Simulation summary

Compound	Space group	System	Theory	Remark	Result
(110) cubic Ir$_{2}$ZnAl surface	Fm-3m, No. 225	8.5 Å thick film	r²SCAN	-	mean nearest-neighbor separation 2.555 Å; slab thickness between the outermost nuclei 6.765 Å; separation of the closest pair of atoms 2.525 Å
(110) Heusler ScCu$_{2}$Ga surface	Fm-3m, No. 225	6.5 Å thick film	HSE	-	calculated band gap E$_{g}$ 0.00 eV
Pd3Ag2Sn	P2/m	(001) surface, 13.9 Å film	r²SCAN	-	mean nearest-neighbor separation 2.752 Å; slab thickness between the outermost nuclei 12.13 Å; separation of the closest pair of atoms 2.709 Å
rhombohedral Ir$_{2}$Pd$_{3}$	R-3m, No. 166	-	MGGAC	-	density of states N(E) averaged over approximately E$_{F}$ ± 0.2 eV 1.234 states/eV per atom
Pt$_{4}$Pd$_{5}$Zn$_{4}$	-	(110) thin film, roughly 14 angstroms thick, using the ordered phase's crystallographic axes, outermost platinum atoms replaced by nickel	HSE	-	magnetic moment 0.09 Bohr magnetons per atom
tetragonal La$_{2}$Pd$_{4}$Ge$_{3}$As	P4mm, No. 99	neutral vacant germanium site (site 3 of 3), cell size N$_{atoms}$ = 30	r²SCAN	-	average outward breathing displacement of the defect's nearest neighbours -0.025 Å; max. displacement of host atoms 0.170 Å
tetragonal ScMnGe	I4/mmm, No. 139	-	PBEsol+SOC	-	calculated band gap E$_{g}$ 0.00 eV
monoclinic Ta$_{2}$Mo$_{3}$S$_{10}$	Cm, No. 8	-	MACE-MPA-0 (machine-learned potential)	doubtful: it includes the strain energy of another functional's geometry	heat of formation -0.93 eV atom⁻¹
monoclinic Nb$_{2}$V$_{2}$C$_{3}$	C2/m, No. 12	substitutional chromium impurity at the vanadium site, Cr doping level: 10%	HSE	-	density of states N(E) averaged over approximately E$_{F}$ ± 0.4 eV 0.359 states/eV per atom
(100) orthorhombic BaCaGe surface	Pnma, No. 62	12.7 Å thick film	WC	-	E$_{vac}$ − E$_{CBM}$ 2.83 eV
Mo2ReS4Se2	Cm, monoclinic	freestanding sheet, 1 layer thick	rev-vdW-DF2	-	heat of formation -0.63 eV atom⁻¹
Al4 Ir1 Ni1 Ru2	Pmm2	-	r²SCAN	-	a-axis lattice constant 3.005 Å; length of lattice vector b 4.144 Å; c 8.325 Å; ρ$_{calc}$ 8.986 g/cm3; mean nearest-neighbor separation 2.527 Å; average bond length from Ir to its 14 closest atoms 2.738 Å
Sc2S	P4/nmm	-	r2SCAN+D3(BJ)	-	density of states N(E) averaged over approximately E$_{F}$ ± 0.4 eV 0.684 states/eV per atom
(10-10) rhombohedral Sc$_{4}$RhCu$_{2}$Ga surface	R-3m, No. 166	4.0 Å thick film	r2SCAN+D3(BJ)	-	density of states N(E) averaged over approximately E$_{F}$ ± 0.2 eV 0.953 states/eV per atom
hexagonal LaTiGe$_{3}$	P6$_{3}$/mmc, No. 194	neutral boron interstitial defect, 30-site supercell, all Δμ = 0 relative to the elemental phases	SevenNet-0 (machine-learned potential)	-	energy of formation 1.90 eV
orthorhombic Pb$_{3}$ZnSSe$_{3}$	Amm2, No. 38	-	HSE	-	m$_{h}$* (harmonic average over directions) 0.371 m_0
CaYO2Cl	C2/m	-	r2SCAN+D3(BJ)-ATM	-	average volume per atom 18.7 Å³ per atom
(100) tetragonal Pt$_{4}$Cu surface	I4/m, No. 87	9.1 Å thick film	MS-B86bl	-	density of states N(E) averaged over approximately E$_{F}$ ± 0.2 eV 1.481 states/eV per atom
tetragonal Sc$_{4}$HfN$_{4}$	I4/m, No. 87	-	r²SCAN	-	a-axis lattice constant 7.164 Å; c 4.512 Å; ρ$_{calc}$ 5.943 g/cm3; mean nearest-neighbor separation 2.164 Å; average bond length from Sc to its 5 closest atoms 2.255 Å
(010) orthorhombic VGaO$_{3}$ surface	Cmcm, No. 63	6.0 Å thick film	r²SCAN	not the ground state	specific surface energy 0.83 J/m^2
(110) tetragonal V$_{3}$Au$_{2}$ surface	I4/mmm, No. 139	8.6 Å thick film	r2SCAN+SOC	-	specific surface energy 1.85 J/m^2
Ti2V3C4	C2/m	(001) surface, 12.7 Å film	r²SCAN	-	mean nearest-neighbor separation 2.009 Å; slab thickness between the outermost nuclei 11.15 Å; separation of the closest pair of atoms 1.964 Å
LaTi2Ir2	I4/mmm	neutral Ir vacancy, 25-atom cell, from the pure elements	BEEF-vdW	doubtful: it includes the strain energy of another functional's geometry	energy of formation 3.78 eV
Ag1 O3 Se1	-	two-dimensional crystal	BLYP	-	E$_{vac}$ − E$_{F}$ 5.62 eV